TlIn (R-3m), (10-10) surface, 7.0 Å film by PBE → E_vac − EF 3.79 eV
α-titanium trichloride (R3̄), 2D form, 2L by PBE+D3(BJ) → energy of cleavage 0.25 J/m^2
Al₃Ga₂As₅ (Cm) by r2SCAN → a-axis length 6.950 Å, cell length b 4.013 Å, unit-cell edge length c 16.53 Å, density ρ 4.328 g/cc, avg. NN distance rNN 2.455 Å, β (conventional cell) 98.06 degrees
CdMnTe2 (P-3m1) by LDA → lowest Γ-point phonon frequency excluding acoustic modes (imaginary reported as negative) 70.93 1/cm
AlGa₄InP₆ (P3m1) by r2SCAN → a-axis length 3.895 Å, unit-cell edge length c 19.32 Å
Na₄Br₃F (Pm3̄m) by PET-MAD-S 1.6 (machine-learned potential) → formation energy per atom -2.03 eV atom⁻¹
Hf₄N₃ (I4/mmm), Hf-site Bi (5-fold site), doped with 12.5% bismuth by PBE → average DOS within approximately ±0.4 eV of the Fermi level 0.476 states/eV per atom
CaZnBiF (P4/nmm), (100) surface, 8.4 Å film by PBEsol+D3(BJ) → electron affinity χ 2.66 eV
AlGaN₂ (P3m1), (112̄0) slab, 9.4-Å-thick slab by HSE06@PBE → calculated band gap 3.64 eV
In2GaSbAs2 (P3m1), Ge substituting for As (next to 3 Ga and 1 In), 1 in 8 by PBEsol → substitution energy E_sub 0.50 eV
InSbSe₃ (C2/m) by r2SCAN+D3(BJ) → atomic volume 26.1 Å^3/atom
Ba2ZrSnO6 (P4/mmm), neutral Sn interstitial, 30-atom cell by PBEsol → greatest distance moved by any host atom 0.792 Å
GeSi9 (R3m), Ga substituting for Si (site 5 of 9), 1 in 36 by PBEsol (remark: doubtful) → maximum local spin moment 0.029 μ_B
IrO2 (P42/mnm), (001) surface, 9.5 Å film by PBE → average DOS within approximately ±0.2 eV of the Fermi level 0.661 states/eV per atom
Zn₂Hg₅Cd₃Te₁₀ (P1) by PBEsol → average nearest-neighbor distance around Hg (CN = 4) 2.816 Å
WMo₂O₉ (Cmmm) by r2SCAN+rVV10 → θD from elastic constants 655.6 K
ScLa2FeO6 (R-3) by AM05+U (remark: not the ground state) → hole effective mass (harmonic mean over directions) 1.118 m0, maximum local spin moment 4.278 μ_B
InAlGaB₅N₈ (Pm) by PBEsol → bulk modulus 235 GPa
MnSbS₃ (R3̄), neutral S-on-Sb antisite defect, 30-atom supercell by rVV10 → mean outward relaxation of the nearest neighbours around the defect -0.179 Å, greatest distance moved by any host atom 0.187 Å
TaSnSe4 (P2/m), sheet, 3 layers by PBE+D3(BJ) → E_vac − EF 5.29 eV
AlInMgO₄ (R3m), (112̄0) slab, 8.2-Å-thick slab by PBEsol → surface formation energy 1.31 J/m^2
zinc selenide (ZnSe), (110) slab, 6.1-Å-thick slab by PBEsol+D3(BJ) (remark: doubtful: it includes the strain energy of another functional's geometry) → surface formation energy 0.74 J/m^2; vs measured: surface energy 0.6 J/m² ((110) face, fracture energy, fracture experiments)
AlBN₂ (R3m), (112̄0) slab, 7.1-Å-thick slab by HSE06@PBE → E_vac − E_VBM 5.74 eV
fluorite-type barium chloride, (111) slab, 8.4-Å-thick slab by r2SCAN → avg. NN distance rNN 3.149 Å, distance between the top and bottom atomic planes of the slab 6.396 Å, shortest interatomic contact 3.129 Å
BiSbTe₃ (R3m), 2D form, 1L by SevenNet-l3i5+D3(BJ) (machine-learned potential) → energy of cleavage 0.45 J/m^2
K2TaSbO6 (P4/mmm), N substituting for O (next to 1 Sb and 1 Ta), 16.7% N by optB88-vdW → total spin moment per cell 1 μ_B, maximum local spin moment 0.475 μ_B
Mg5ZnO6 (C2/m), (100) surface, 19.0 Å film by SevenNet-l3i5 (machine-learned potential) → surface formation energy 0.83 J/m^2
AlGa₃P₂As₂ (Cm), (010) slab, 6.0-Å-thick slab by MS2 (remark: doubtful: it includes the strain energy of another functional's geometry) → surface formation energy 0.87 J/m^2
AlB2-type vanadium diboride, (112̄0) slab, 9.0-Å-thick slab by optB86b-vdW → average DOS within approximately ±0.2 eV of the Fermi level 0.451 states/eV per atom
D019 Cd₃Mg, (0001) slab, 7.6-Å-thick slab by PBE → calculated band gap 0.00 eV; vs measured: bulk Cd3Mg (DO_19, P63/mmc): band gap 0 eV (a metal, no gap)
CrTiC₂ (R3̄m), neutral Ti vacancy defect, 28-atom supercell by PBEsol → average DOS within approximately ±0.4 eV of the Fermi level 0.490 states/eV per atom
GeCrTe3, sheet by r2SCAN → E_vac − E_VBM 5.20 eV